Computed values

At the PBEsol level, VW3 (Fm-3m) shows a bulk modulus of 297 GPa. According to PET-OMat-S (machine-learned potential), NaMgAs (P4/nmm) ((001) plane strained biaxially by +1%) has an energy relative to the unstrained cell of 0.946 meV/atom and a mean in-plane stress, positive in tension of 0.635 GPa. According to LDA, Lu2InN3 (P-3m1) has a hole mass (harmonic mean over directions) of 0.394 m_e. At the PBEsol level, InAl2SbAs2 (I-4m2) shows a transverse speed of sound in a polycrystal of 2.611 km/s and an elastic Debye temperature of 289.8 K.